DFT results

| compound | space group | system | theory | remark | result |
|---|---|---|---|---|---|
| bare (0001)-oriented ruthenium surface | - | surface Ru atom (bonded to H and 9 Ru; level with the adsorbate-free surface's top heavy atom) beside intact adsorbed (3-aminopropyl)triethoxysilane, coverage 0.63 per nm² | r²SCAN+rVV10 | - | interatomic distance between bonded Ru and H atoms 1.96 Å; shortest Ru-Ru bond distance 2.57 Å; maximum Ru–Ru bond length 2.76 Å |
| Pca2₁ Hf0.5Zr0.5O2 with 6.25% Ca on cation sites, compensated by vacancies on 3.12% of O sites | - | (001) film at -2% biaxial strain, one quasi-random Hf15Zr15Ca2O62 cell, lowest unconstrained path found for polarization reversal in 32 formula units | r²SCAN+rVV10 | not checked against measurements; the path passes a structure below both polar states | polarization switching barrier 17.3 meV per formula unit |
| polar orthorhombic (Pca21) HfO2 with Ca on 6.25% of the cation sites and compensating vacancies on 3.12% of the O sites | - | (001) film at +2% biaxial strain, one quasi-random Hf30Ca2O62 cell, uniform polarization reversal with the polar and spacer layers swapping roles | r²SCAN+rVV10 | - | volume per cation site (TS) 34.49 Å3; calculated electronic band gap (at the transition state) 4.01 eV |
| SiOCN (amorphous, 11 at% H, model formula Si40O40N18C10H14) | - | reaction Si-O + HCl → Si-Cl + H-O of one molecule with one Si-O bond, at one 1.6 Å bond picked as typical, with the attacked Si bonded to 4 O, and the leaving O to 2 Si at an angle of 142° to the bond | rev-vdW-DF2 on r²SCAN+rVV10 geometries | the same calculation in r2SCAN+rVV10 missed its lab check on reaction energies; the glass is a bond-switching model; the attacked bond doesn't fully break | product-state energy with the free molecule plus empty glass as the zero of energy (negative = more stable) 1.45 eV |
| antipolar orthorhombic (Pbca) ZrO2 with Sc on 3.12% of the cation sites and Cl on 1.56% of the anion sites | - | stress-free, one quasi-random Zr31ScO63Cl cell | HSE06 on r²SCAN+rVV10 geometries | not checked against measurements | calculated electronic band gap (counting any defect levels) 5.42 eV |
| amorphous indium gallium oxide with an atomic In:Ga ratio of 1:2 | - | O atom (neighbours Ga at 1.83 Å (which has 4 O), In at 2.06 Å (5 O), In at 2.15 Å (5 O)), defect-free, quenched sample 5, 1 eV broadening, energy scale calibrated to ZnO's measured peak | r²SCAN with half a core hole | such values missed their lab check; a learned potential made the glass | oxygen K-edge XAS onset (0.25 Mb cross-section threshold) 531.92 eV; E_centroid (O K-edge XAS, 528–548 eV) 538.83 eV; position of the 1st of 5 absorption peaks at the O K edge 533.6 eV; O K-edge XAS peak position (peak 2 of 5) 536.5 eV; position of the 3rd of 5 oxygen K-edge X-ray absorption peaks 539.9 eV; 4th peak energy in O K-XANES (of 5 peaks) 544.2 eV |
| the gas-phase dissociative ionization e⁻ + Co(CO)2(NO)(NMe3) → Co(CO)(NO)(NMe3)⁺ + CO + 2 e⁻ | - | - | PBE0-D3(BJ)//ωB97X-D3(BJ) | not checked against measurements | thermochemical threshold E_th(0 K) 7.72 eV |
| 4H-SiC | P63mc | Be on Si's site next to interstitial F, in its lowest form at each charge | DFT (r2SCAN) | not checked against measurements | relaxation volume for q = -1, E_F at the VBM 8.2 Å3; relaxation volume ΔV_rel of the -1 charge state, Fermi energy at the conduction band edge 7.8 Å3; dE_f/dε_∥ ((001) biaxial strain, tension positive, charge state -1, E_F = E_VBM) 9 meV/%; strain derivative of the defect formation energy for uniaxial stress along [100] (tensile strain positive), charge state -1, E_F at the VBM, minimum over defect orientations -5 meV/%; max ∂E_form/∂ε for [100] uniaxial stress, tension positive, maximum taken over orientations, charge state q = -1, ε_F = VBM 19 meV/% |
| dangling bond on a silicon atom with two Si and one O nearest neighbors, in the vicinity of the HfO2/Si(001) interface | - | 0.4 Å into the Si from interface 1, the upper (001) face of Si against HfO2, total charge 0, reaction: Si-H + H′2 → Si-H′ + HH′ | r²SCAN + transition-state theory with a kT/h prefactor | one path at one site in one model; the products have a lower arrangement; the same calculation in HSE06 missed its lab check | zero-point-corrected log10 of the reverse reaction rate in s⁻¹ at 125 °C -10.6; zero-point-corrected log10 of the reverse reaction rate in s⁻¹ at 400 °C -0.7 |
| cyclo-CH(CH2CH3)CH2CH2CH2CH2 adsorbed on Rh(100) | - | - | optB88-vdW//rev-vdW-DF2 | the same calculation in rev-vdW-DF2 missed its lab check on binding energies | Gibbs adsorption energy within the harmonic approximation at 200 °C and 10 Pa 0.18 eV; Gibbs adsorption energy within the harmonic approximation at 300 °C and 10 Pa 0.44 eV; Gibbs adsorption energy within the harmonic approximation at 400 °C and 10 Pa 0.69 eV |
| amorphous In-Zn oxide (In:Zn = 1:2) | - | Zn atom (with a share of the trapped electrons; neighbours O at 1.90, 2.03 and 2.09 Å; nearest metal Zn at 2.43 Å; 2.95 Å from the defect) at interstitial H (charge -1; as a hydroxyl; nearest metals Zn at 2.5 Å, Zn at 2.5 Å, In at 2.7 Å, In at 2.9 Å and Zn at 3.0 Å) | r²SCAN ΔSCF | not checked against measurements; a learned potential made the glass; it may ionize in a larger cell; metals trap two of the electrons, and in HSE06 such forms are almost never as stable as charge +1; includes a lasting rearrangement of the glass; without the cell's charged background, about 0.2 eV higher per unit of positive charge | XPS chemical shift ΔE_b of the Zn 2p level relative to its mean in the defect-free film -0.02 eV |
| a-InGaZnO4 terminated by OH at an areal density of 6.9 nm⁻² | - | band of the Ga-O stretch of O bonded to Ga and Si (mixed with the antisymmetric Si-Cl stretch of Cl bonded to Si; Si-Cl stretch of Cl bonded to Si; one mode per cell) at the reacting site after the step O-H* + Si2Cl6 → O-Si(SiCl3)Cl2* + HCl (SiCl3 = trichlorosilyl), 1.2 nm² cell | r²SCAN+rVV10 | such values missed their lab check in r2SCAN+rVV10; one small patch, and a learned potential made the glass; the product may have lower forms | band position (harmonic approximation) 577 cm-1; harmonic vibrational frequency upon H-to-D isotopic substitution 575 cm-1 |
| chlorine–nitrogen-vacancy complex in the vicinity of the Si(001)–Si3N4 interface | - | 0.1 Å into the Si from interface 1 | hybrid DFT (HSE06) | one site in one model; not checked against measurements | energy gain on capture of a free Cl atom (positive if bound) without change of the charge state +1 3.36 eV; energy gain on capture of a free Cl atom (positive if bound) without change of the charge state -1 2.43 eV; binding energy E_b with respect to a free Cl atom (E_F at the Si VBM, E_b > 0 if bound) 3.60 eV |
| self-trapped holes (a peroxide at charge +2) in amorphous In-Zn oxide (In:Zn = 5:1) | - | - | HSE06 (relaxed in HSE06) | a learned potential made the glass; not checked against measurements, and a related check on crystals missed | site-to-site spread (1σ) in the +2/0 transition level for sites at the top of the valence band 0.26 eV; site-to-site spread (1σ) in the +2/+1 transition level for sites at the top of the valence band 0.66 eV; site-to-site spread (1σ) in the +1/0 transition level for sites at the top of the valence band 0.19 eV; s.d. across sites at the valence band maximum of the transition energy level ε(+2/0), with the VBM as the energy zero 0.28 eV; s.d. across sites at the valence band maximum of the transition energy level ε(+2/+1), with the VBM as the energy zero 0.68 eV; s.d. across sites at the valence band maximum of the transition energy level ε(+1/0), with the VBM as the energy zero 0.18 eV |
| amorphous 1:3:6 indium-gallium-zinc oxide | - | O atom (bonded to 1 In, 1 Ga and 2 Zn at 1.83 to 2.36 Å), defect-free, quenched sample 7 | HSE06 on r²SCAN geometries | such values missed their lab check; a learned potential made the glass | C_Q (e²qQ/h) of ¹⁷O -3.64 MHz |
| I-precovered Mo(321) (5.4 I per nm²) with adsorbed HCO | - | 1.11 nm² cell | rev-vdW-DF2 | - | shortest C–Mo bond length between adsorbate and surface 2.14 Å; shortest O–Mo bond length between adsorbate and surface 2.08 Å; C-H bond length of the adsorbed species 1.10 Å; C-O bond length of the adsorbed species 1.43 Å |